When the band of the bend of OH bonded to Si (mixed with the motion of the slab's own bonds; Si-O stretch of OH bonded to Si; the 2nd highest in wavenumber of 3 such; one mode per cell) at the reacting site before the step O-H* + Hf(NEtMe)4 → O-Hf(NEtMe)3* + HNEtMe on amorphous SiO2 with 4.1 OH/nm² (1.5 nm² per periodic cell) is calculated with PBEsol (remark: not checked against measurements; one small patch, and a learned potential made the glass; less sure, as it couples to atoms that were held; rough, from few k-points), the absolute IR intensity A per cell (E ∥ surface, both directions summed) is 190 km/mol.